{"compound": "OsAl", "space_group": "Pm-3m", "system": "free-standing 1.12 nm thick (111) film, 13 atomic layers, both faces Al-terminated", "method": "PBEsol on rescaled r2SCAN geometries", "density of states at the Fermi level [states/(eV atom)]": 0.812}
{"compound": "cubic Cu", "space_group": "Fm-3m", "system": "random substitution of copper by zinc, 5.8 defects per 100 lattice sites", "method": "r2SCAN on PBEsol geometries", "density of states at the Fermi level [states/(eV atom)]": 0.28}
{"compound": "trigonal Pd2Al3", "space_group": "P-3m1", "system": "free-standing [0001] NW (diameter 0.63 nm), wire stoichiometry Al6Pd4, 10 atoms in the 1D unit cell", "method": "DFT (r2SCAN)", "density of states at the Fermi level (broadened, with the Fermi level inside its gap) [states/(eV atom)]": 0.0086}
{"compound": "TiN", "space_group": "Fm-3m", "system": "randomly placed Cu atoms on Ti sites, 12.0 per 100 lattice sites, or 24% of the Ti sites", "method": "DFT (PBEsol)", "density of states at the Fermi level [states/(eV atom)]": 0.26}
{"compound": "Ru", "space_group": "P63/mmc", "system": "randomly placed Zr atoms on Ru sites, 12.0 per 100 lattice sites", "method": "LDA on PBEsol geometries", "density of states at the Fermi level [states/(eV atom)]": 0.86}
{"compound": "cubic RhAl", "space_group": "Pm-3m", "system": "random substitution of aluminum by silicon, defect-to-lattice-site ratio 11.8:100, corresponding to 24% of the aluminum positions", "method": "DFT (PBEsol)", "remark": "a cell changed shape, which a film might not allow", "density of states at the Fermi level [states/(eV atom)]": 0.45}
{"compound": "Co", "space_group": "Fm-3m", "system": "free-standing 0.99 nm diameter [110] nanowire, 18 atoms per repeat", "method": "RPBE on rescaled PBEsol geometries", "remark": "a lower magnetic state may have been missed", "density of states at the Fermi level [states/(eV atom)]": 1.04}
{"compound": "TaSi2", "space_group": "P6222", "system": "free-standing 1.75 nm thick (0001) film, 8 atomic layers", "method": "PBEsol on rescaled r2SCAN geometries", "density of states at the Fermi level [states/(eV atom)]": 0.607}
{"compound": "cubic W", "space_group": "Im-3m", "system": "random substitution of tungsten by niobium, 12.0 defects per 100 lattice sites", "method": "DFT (PBEsol)", "density of states at the Fermi level [states/(eV atom)]": 0.37}
{"compound": "orthorhombic NiSi", "space_group": "Pnma", "system": "random substitution of nickel by ruthenium, defect-to-lattice-site ratio 6.2:100, corresponding to 12% of the nickel positions", "method": "r2SCAN on PBEsol geometries", "remark": "a cell changed shape, which a film might not allow", "density of states at the Fermi level [states/(eV atom)]": 0.26}
{"compound": "orthorhombic Cu3Al", "space_group": "Pmmn", "system": "freestanding 1.34 nm (001) film, 12-layer slab, symmetric Al/Cu termination with the cut plane 0.77 Å above the nearest Cu layer beneath it, a shorter than b", "method": "RPBE on rescaled r2SCAN geometries", "density of states at the Fermi level [states/(eV atom)]": 0.281}
{"compound": "cubic Ta", "space_group": "Im-3m", "system": "random substitution of tantalum by germanium, 6.0 defects per 100 lattice sites", "method": "r2SCAN on PBEsol geometries", "density of states at the Fermi level [states/(eV atom)]": 1.0}
{"compound": "tetragonal Ru2Al3", "space_group": "I4/mmm", "system": "free-standing [110] NW (diameter 1.09 nm), wire stoichiometry Al18Ru12, 30 atoms in the 1D unit cell", "method": "RPBE on rescaled r2SCAN geometries", "remark": "functionals differ widely on its moments; its moments gain little, and may vanish with more k-points", "density of states at the Fermi level [states/(eV atom)]": 0.579}
{"compound": "cubic OsSi", "space_group": "Pm-3m", "system": "freestanding 1.91 nm (100) film, 13 atomic planes, top and bottom surfaces terminated by silicon", "method": "RPBE on rescaled r2SCAN geometries", "remark": "functionals differ widely on its moments", "density of states at the Fermi level [states/(eV atom)]": 0.410}
{"compound": "Rh", "space_group": "Fm-3m", "system": "randomly placed Ru atoms on Rh sites, 25.0 per 100 lattice sites", "method": "DFT (PBEsol)", "density of states at the Fermi level [states/(eV atom)]": 1.1}
{"compound": "tetragonal CuAl2", "space_group": "I4/mcm", "system": "random substitution of aluminum by indium, defect-to-lattice-site ratio 24.8:100, corresponding to 37% of the aluminum positions", "method": "DFT (PBEsol)", "density of states at the Fermi level [states/(eV atom)]": 0.31}